Simulation summary

compound, system, functional, remark, QCC C_Q for Zn-67 [MHz]
a-InGaZnO₄ at a low density of 5.24 g/cm³, "Zn atom (bonded to 4 O; 3.34 Å from the defect) at an O vacancy (charge 0; the missing O was bonded to 3 In and 1 Zn; nearest metals In at 1.5 Å, In at 2.0 Å, Zn at 2.8 Å, In at 2.8 Å and In at 3.3 Å)", HSE06 on r2SCAN geometries, such values missed their lab check; a learned potential made the glass, -23.7